Calculated properties

With HSE06 on r2SCAN geometries, we obtain for an O atom (bonded to 2 In and 1 Zn; 3.60 Å from the defect) at an O vacancy (charge +2; the missing O was bonded to 3 In and 1 Ga; nearest metals Ga at 2.2 Å, In at 2.2 Å, In at 2.3 Å, In at 2.6 Å and Ga at 3.4 Å) in amorphous InGaZnO4 (a-InGaZnO4) (remark: such values missed their lab check; a learned potential made the glass) a quadrupole coupling C_Q of ¹⁷O of 4.00 MHz.